When the RuHF4 + H → RuF4 + H2 reaction with all species adsorbed on Al/Ru-terminated RuAl(110) is calculated with harmonic transition-state theory on rev-vdW-DF2 (remark: this method missed its lab check on barriers; only an estimate, as no saddle converged), the lg(kf/s⁻¹) at 200 °C, site-normalised, unit coverages is -0.3, the lg(kf/s⁻¹) at 300 °C, site-normalised, unit coverages is 2.1, the lg(kf/s⁻¹) at 400 °C, site-normalised, unit coverages is 3.9 and the log10 of the reverse rate coefficient in s⁻¹ per surface site at 300 °C, for unit coverages of the reacting species is -0.2.
When the reaction Al(CH3)2Cl* + ZrBr4* → Al(CH3)2BrCl* + ZrBr3* on Al-terminated D023-ZrAl3(110) is calculated with harmonic transition-state theory on rev-vdW-DF2 (remark: this method missed its lab check on barriers; the saddle is only one stage's, and another may be higher; a much lower path may exist; DFT didn't follow the whole path), the lg(kf/s⁻¹) at 200 °C, site-normalised, unit coverages is -5.8, the lg(kf/s⁻¹) at 300 °C, site-normalised, unit coverages is -2.4, the lg(kf/s⁻¹) at 400 °C, site-normalised, unit coverages is 0.0 and the log10 of the reverse rate coefficient in s⁻¹ per surface site at 300 °C, for unit coverages of the reacting species is 3.5.
We ran harmonic transition-state theory on r2SCAN+rVV10//rev-vdW-DF2 on the CF3C(O)2CC(CF3)O* fragmentation step giving CC(CF3)O* + CF3C(O)O* on an Ir(100) slab (remark: the same calculation in rev-vdW-DF2 missed its lab check on barriers) and found that its log10(k1/s⁻¹), forward step, T = 200 °C is 7.9, its log10(k1/s⁻¹), forward step, T = 300 °C is 8.8, its log10(k1/s⁻¹), forward step, T = 400 °C is 9.5 and its log10 of the reverse rate coefficient in s⁻¹ per surface site at 300 °C, for unit coverages of the reacting species is 2.7.
When (CH3)3CNH2(ads) → (CH3)3CNH(ads) + H(ads) on Al3Ta(110) (Al termination, Al precoverage 17.2 nm⁻²) (slab area 1.4 × 10⁻¹⁴ cm² per cell) is calculated with harmonic transition-state theory on r2SCAN+rVV10//rev-vdW-DF2 (remark: the same calculation in rev-vdW-DF2 missed its lab check on clean surfaces' barriers), the log10(k1/s⁻¹), forward step, T = 200 °C is 3.0, the log10(k1/s⁻¹), forward step, T = 300 °C is 4.8, the log10(k1/s⁻¹), forward step, T = 400 °C is 6.1, the log10 of the reverse rate coefficient in s⁻¹ per surface site at 300 °C, for unit coverages of the reacting species is -1.5 and the log₁₀ of the surface reaction probability per collision from the gas phase at 300 °C is -4.1.